An O atom (bonded to 1 In, 1 Ga and 2 Zn; 3.23 Å from the defect) at an O vacancy holding two H (charge +2; as one H on metal and a hydroxyl; the missing O was bonded to 1 In, 1 Ga and 2 Zn; nearest metals Ga at 1.8 Å, Zn at 2.1 Å, In at 2.3 Å, Zn at 2.5 Å and Zn at 3.3 Å) in a-InGaZnO4 model prepared by cooling at 270 K/ps was studied in LAK on r2SCAN geometries (remark: such values missed their lab check; a learned potential made the glass; the sign means little, as η is near 1), where its C_Q(¹⁷O) equals -2.74 MHz.